{"compound": "InNdRh", "space_group": "No. 189", "method": "r2SCAN", "per-atom electron population of the occupied Nd(5d) states": 2.1, "E_F-referenced center of mass of the occupied Nd 5d partial DOS [eV]": -2.23, "per-atom electron population of the occupied Rh(4d) states": 8.4, "E_F-referenced center of mass of the occupied Rh 4d partial DOS [eV]": -2.11, "per-atom electron population of the occupied In(5s) states": 1.1, "E_F-referenced center of mass of the occupied In 5s partial DOS [eV]": -5.81}
{"compound": "Ag4Mn3Te8", "space_group": "R-3m", "method": "r2SCAN+rVV10", "per-atom electron population of the occupied Ag(4d) states": 9.8, "E_F-referenced center of mass of the occupied Ag 4d partial DOS [eV]": -4.59, "per-atom electron population of the occupied Mn(3d) states": 5.4, "E_F-referenced center of mass of the occupied Mn 3d partial DOS [eV]": -3.50, "per-atom electron population of the occupied Te(5s) states": 1.9, "E_F-referenced center of mass of the occupied Te 5s partial DOS [eV]": -11.41}
{"compound": "O6Rb7Rh", "space_group": "No. 72", "method": "r2SCAN", "per-atom electron population of the occupied Rb(4p) states": 5.9, "E_F-referenced center of mass of the occupied Rb 4p partial DOS [eV]": -10.88, "per-atom electron population of the occupied Rh(4d) states": 6.9, "E_F-referenced center of mass of the occupied Rh 4d partial DOS [eV]": -4.03, "per-atom electron population of the occupied O(2p) states": 5.1, "E_F-referenced center of mass of the occupied O 2p partial DOS [eV]": -1.89}
{"compound": "Ag8CaZn2", "space_group": "No. 12", "method": "r2SCAN", "per-atom electron population of the occupied Ag(4d) states": 9.9, "E_F-referenced center of mass of the occupied Ag 4d partial DOS [eV]": -5.04, "per-atom electron population of the occupied Zn(3d) states": 10, "E_F-referenced center of mass of the occupied Zn 3d partial DOS [eV]": -7.71}
{"compound": "NiO6PbTl2", "space_group": "No. 5", "method": "r2SCAN+U", "per-atom electron population of the occupied Pb(6p) states": 0.9, "E_F-referenced center of mass of the occupied Pb 6p partial DOS [eV]": -3.91, "per-atom electron population of the occupied Ni(3d) states": 8.2, "E_F-referenced center of mass of the occupied Ni 3d partial DOS [eV]": -2.62, "per-atom electron population of the occupied O(2p) states": 4.9, "E_F-referenced center of mass of the occupied O 2p partial DOS [eV]": -2.56}
{"compound": "InZr7", "space_group": "No. 225", "method": "r2SCAN", "per-atom electron population of the occupied Zr(4d) states": 3.1, "E_F-referenced center of mass of the occupied Zr 4d partial DOS [eV]": -1.32, "per-atom electron population of the occupied In(5s) states": 1.1, "E_F-referenced center of mass of the occupied In 5s partial DOS [eV]": -6.02, "per-atom electron population of the occupied In(5p) states": 2.6, "E_F-referenced center of mass of the occupied In 5p partial DOS [eV]": -2.03}
{"compound": "La3NbO4S3", "space_group": "Pna21", "method": "r2SCAN", "per-atom electron population of the occupied La(5d) states": 1.4, "occupied La 5d band center relative to the valence band maximum [eV]": -2.93, "per-atom electron population of the occupied La(4f) states": 0.2, "occupied La 4f band center relative to the valence band maximum [eV]": -1.86, "per-atom electron population of the occupied Nb(4d) states": 2.7, "occupied Nb 4d band center relative to the valence band maximum [eV]": -4.13}
{"compound": "Bi4InS7", "space_group": "No. 8", "method": "r2SCAN+rVV10", "per-atom electron population of the occupied S(3p) states": 4.6, "E_F-referenced center of mass of the occupied S 3p partial DOS [eV]": -4.08}